Ta3B2As [P6_3/mmc, hexagonal] | DFT-r2SCAN | number of 4p electrons per arsenic atom in filled states: 3.6 | As 4p-band center vs. EF (occupied states): -4.03 eV
LaRhPd2Ga4 [R-3m, rhombohedral] | DFT-r2SCAN | imaginary part of the dielectric constant due to interband transitions at 3 eV: 11 | imaginary part of the dielectric constant due to interband transitions at 5 eV: 7.8
PbCuIrO5 [C2/c, monoclinic] | DFT-r2SCAN | computed electronic band gap: 0.00 eV
MgV3O9 [C2/c, monoclinic] | DFT-r2SCAN | average Bader charge of Mg: 1.78 e | average Bader charge of V: 2.29 e | average Bader charge of O: -0.96 e